| Compound | Case | Theory | Remark | Result |
|---|---|---|---|---|
| the gas-phase abstraction Co(EtCp)2 + CH3 → Co(cyclo[C(CHCH3)CHCHCHCH])(EtCp) + CH4 | - | PBE0-D3(BJ)//ωB97X-D3(BJ) | the same calculation in ωB97M-V missed its lab check on activation energies | activation enthalpy ΔH‡ at 298 K for the triplet pathway from isolated reactants 13.9 kJ mol⁻¹ |
| the gas-phase ligand exchange ZrF4 + SiH2I2 → ZrF3I + SiH2FI | - | PBE0-D3(BJ)//ωB97X-D3(BJ) | not checked against measurements | activation enthalpy at 298 K relative to the separated reactants on the singlet surface 37.2 kJ mol⁻¹ |
| the gas-phase protolysis Ti(NH2)I3 + NH3 → Ti(NH2)2I2 + HI | - | r2SCAN-D4//ωB97X-D3(BJ) | the same calculation in ωB97M-V missed its lab check on activation energies; the saddle lies below the separated products | activation enthalpy at 298 K relative to the separated reactants on the singlet surface 35.2 kJ mol⁻¹ |
| gas-phase reaction (CH3C5H4)Rh(C6H8) + N2H4 → Rh(NH2NH)(C6H8) + CH3C5H5 | MeCpH: 1-methylcyclopentadiene, chd: 1,3-cyclohexadiene | r2SCAN-D4//ωB97X-D3(BJ) | the same calculation in ωB97M-V missed its lab check on activation energies; the saddle lies below the separated products | activation enthalpy at 298 K relative to the separated reactants on the singlet surface 114.9 kJ mol⁻¹ |
| the gas-phase oxidative addition Mo(EtCp)2 + H2 → MoH2(EtCp)2 | - | PBE0-D3(BJ)//ωB97X-D3(BJ) | the same calculation in ωB97M-V missed its lab check on activation energies | activation enthalpy ΔH‡ at 298 K for the triplet pathway from isolated reactants 65.5 kJ mol⁻¹ |
| gas-phase reaction MoO2(acac)2 + cyclo[NHSiH2NHSiH2] → MoO(cyclo[NSiH2NHSiH2])(acac)2(OH) | second reactant: a molecular model of a silazane ring of two Si; surface modeled: silicon nitride; acac: acetylacetonate | ωB97M-V//ωB97X-D3(BJ) | not checked against measurements; a structure keeps a stray imaginary mode | activation enthalpy at 298 K relative to the separated reactants on the singlet surface 124.0 kJ mol⁻¹ |
| gas-phase abstraction Rh(acac)3 + CH3 → Rh(CH3C(O)CHC(CH2)O)(acac)2 + CH4 | acac: acetylacetonate | PBE0-D3(BJ)//ωB97X-D3(BJ) | the same calculation in ωB97M-V missed its lab check on activation energies | ΔH‡ (298 K, doublet path, vs. separated reactants) 21.6 kJ mol⁻¹ |
| the gas-phase ligand exchange NbBr5 + SiCl4 → NbBr4Cl + SiBrCl3 | - | r2SCAN-D4//ωB97X-D3(BJ) | not checked against measurements | activation enthalpy at 298 K relative to the separated reactants on the singlet surface 98.9 kJ mol⁻¹ |
| the gas-phase protolysis AlH(CH3)2 + CH3SH → Al(CH3S)(CH3)2 + H2 | - | PBE0-D3(BJ)//ωB97X-D3(BJ) | the same calculation in ωB97M-V missed its lab check on activation energies | activation enthalpy at 298 K relative to the separated reactants on the singlet surface -26.9 kJ mol⁻¹ |
| protonolysis reaction BBr3(g) + PH3(g) → BBr2PH2(g) + HBr(g) | - | r2SCAN-D4//ωB97X-D3(BJ) | the same calculation in ωB97M-V missed its lab check on activation energies | activation enthalpy at 298 K relative to the separated reactants on the singlet surface 84.4 kJ mol⁻¹ |
| formation of OsO3(OH)(SH) from OsO4 and H2S via gas-phase addition | - | PW6B95-D3(BJ)//ωB97X-D3(BJ) | not checked against measurements | activation enthalpy at 298 K relative to the separated reactants on the singlet surface 111.9 kJ mol⁻¹ |
| the gas-phase abstraction Rh(EtCp)(CO)2 + H → Rh(cyclo[C(CH2CH2)CHCHCHCH])(CO)2 + H2 | - | ωB97M-V//ωB97X-D3(BJ) | this method missed its lab check on activation energies | ΔH‡ (298 K, doublet path, vs. separated reactants) 40.5 kJ mol⁻¹ |
| the gas-phase protolysis Al(CH3)3 + HBr → Al(CH3)2Br + CH4 | - | ωB97M-V//ωB97X-D3(BJ) | this method missed its lab check on activation energies | activation enthalpy at 298 K relative to the separated reactants on the singlet surface -2.1 kJ mol⁻¹ |
| vapour-phase ligand metathesis SiHCl3 + Si(CH3)3(N(CH3)2) → SiHCl2N(CH3)2 + SiCl(CH3)3 | - | PBE0-D3(BJ)//ωB97X-D3(BJ) | not checked against measurements; part of the path wasn't followed, so the barrier may be higher | activation enthalpy at 298 K relative to the separated reactants on the singlet surface 82.1 kJ mol⁻¹ |
| gas-phase protolysis MnCp2 + CH3SH → Mn(CH3S)Cp + CpH | - | PBE0-D3(BJ)//ωB97X-D3(BJ) | the same calculation in ωB97M-V missed its lab check on activation energies; the saddle lies below the separated products; a ground state's spin is unsure | activation enthalpy at 298 K (from separated reactants, sextet path) -1.5 kJ/mol |
| gas-phase abstraction Rh(EtCp)(chd) + OH → Rh(cyclo[CH2CHCHCHCHCH])(EtCp) + H2O | chd: 1,3-cyclohexadiene | PBE0-D3(BJ)//ωB97X-D3(BJ) | the same calculation in ωB97M-V missed its lab check on activation energies; part of the path wasn't followed, so the barrier may be higher | ΔH‡ (298 K, doublet path, vs. separated reactants) -74.3 kJ mol⁻¹ |
| gas-phase reaction MoH2Cp2 + C6H5OH → MoH2(OC6H5)Cp + CpH | second reactant: a molecular model of a phenolic hydroxyl; surface modeled: an oxidised carbon mask, or a resist | ωB97M-V//ωB97X-D3(BJ) | not checked against measurements; part of the path wasn't followed, so the barrier may be higher | activation enthalpy at 298 K relative to the separated reactants on the singlet surface 169.4 kJ mol⁻¹ |
| gas-phase abstraction Rh(C2H4)2(acac) + NH2 → Rh(CH3C(O)CHC(CH2)O)(C2H4)2 + NH3 | acac: acetylacetonate | ωB97M-V//ωB97X-D3(BJ) | this method missed its lab check on activation energies | ΔH‡ (298 K, doublet path, vs. separated reactants) 27.8 kJ mol⁻¹ |
| the gas-phase abstraction Ru(CH2CHCH2)2(cod) + H → Ru(cyclo[CH2CH2CHCHCH2CHCHCH])(CH2CHCH2)2 + H2 | cod: 1,5-cyclooctadiene | ωB97M-V//ωB97X-D3(BJ) | this method missed its lab check on activation energies | ΔH‡ (298 K, doublet path, vs. separated reactants) 15.3 kJ mol⁻¹ |
| gas-phase abstraction WH2Cp2 + F → WHCp2 + HF | - | PBE0-D3(BJ)//ωB97X-D3(BJ) | the same calculation in ωB97M-V missed its lab check on activation energies; strong spin-orbit coupling is left out | ΔH‡ (298 K, doublet path, vs. separated reactants) -185.2 kJ mol⁻¹ |
| gas-phase oxidative addition Ru(C2H5)Cp(CO) + HBr → RuH(C2H5)CpBr(CO) | - | ωB97M-V//ωB97X-D3(BJ) | this method missed its lab check on activation energies | activation enthalpy at 298 K relative to the separated reactants on the singlet surface 23.6 kJ mol⁻¹ |
| the gas-phase ligand exchange ReF6 + Zn(C2H5)2 → Re(C2H5)F5 + Zn(C2H5)F | - | ωB97M-V//ωB97X-D3(BJ) | not checked against measurements; strong spin-orbit coupling is left out | ΔH‡ (298 K, doublet path, vs. separated reactants) 38.8 kJ mol⁻¹ |
| gas-phase silylation Ir(acac)3 + SiH4 → Ir(SiH3)(acac)2 + Hacac | Hacac: acetylacetone (enol), acac: acetylacetonate | ωB97M-V//ωB97X-D3(BJ) | not checked against measurements; part of the path wasn't followed, so the barrier may be higher | activation enthalpy at 298 K relative to the separated reactants on the singlet surface 86.4 kJ mol⁻¹ |
| bimolecular gas-phase insertion step GeH2 + RhH(CO)4 → Rh(GeH3)(CO)4 | - | ωB97M-V//ωB97X-D3(BJ) | this method missed its lab check on activation energies; a lower saddle may exist | activation enthalpy at 298 K relative to the separated reactants on the singlet surface -18.2 kJ mol⁻¹ |
| the gas-phase protolysis SiBr2F2 + HF → SiBrF3 + HBr | - | PBE0-D3(BJ)//ωB97X-D3(BJ) | the same calculation in ωB97M-V missed its lab check on activation energies | activation enthalpy at 298 K relative to the separated reactants on the singlet surface 98.3 kJ mol⁻¹ |
| the gas-phase ligand exchange SiH2F2 + SiH4 → SiH3F + SiH3F | - | r2SCAN-D4//ωB97X-D3(BJ) | not checked against measurements | activation enthalpy at 298 K relative to the separated reactants on the singlet surface 157.1 kJ mol⁻¹ |
| gas-phase protolysis Pt(MeCp)(CH3)(NH2)2 + NH3 → Pt(MeCp)(NH2)3 + CH4 | - | PBE0-D3(BJ)//ωB97X-D3(BJ) | the same calculation in ωB97M-V missed its lab check on activation energies | activation enthalpy at 298 K relative to the separated reactants on the singlet surface 179.2 kJ mol⁻¹ |
| protonolysis reaction Sn(CH3O)2(CH3)2(g) + CH3OH(g) → Sn(CH3O)3(CH3)(g) + CH4(g) | - | PBE0-D3(BJ)//ωB97X-D3(BJ) | the same calculation in ωB97M-V missed its lab check on activation energies | activation enthalpy at 298 K relative to the separated reactants on the singlet surface 111.1 kJ mol⁻¹ |
| gas-phase protolysis Cu(P(CH3)3)Cp + N2H4 → Cu(P(CH3)3)(NH2NH) + CpH | - | PW6B95-D3(BJ)//ωB97X-D3(BJ) | the same calculation in ωB97M-V missed its lab check on activation energies; the saddle lies below the separated products | activation enthalpy at 298 K relative to the separated reactants on the singlet surface 95.5 kJ mol⁻¹ |
| exchange reaction GaH2(CH3)(g) + AlH3(g) → GaH3(g) + AlH2(CH3)(g) | - | r2SCAN-D4//ωB97X-D3(BJ) | not checked against measurements; the saddle lies below the separated products | activation enthalpy at 298 K relative to the separated reactants on the singlet surface -57.1 kJ mol⁻¹ |
| gas-phase abstraction from Al(C2H5)3 by atomic oxygen to form Al(CH3CH)(C2H5)2 and OH | - | r2SCAN-D4//ωB97X-D3(BJ) | the same calculation in ωB97M-V missed its lab check on activation energies; the saddle lies below the separated products | activation enthalpy ΔH‡ at 298 K for the triplet pathway from isolated reactants -203.5 kJ mol⁻¹ |
| BBr2 + GeH3Br abstraction channel of the gas-phase BBr3 + GeH3 reaction | - | ωB97M-V//ωB97X-D3(BJ) | this method missed its lab check on activation energies; the saddle lies below the separated products | ΔH‡ (298 K, doublet path, vs. separated reactants) 71.8 kJ mol⁻¹ |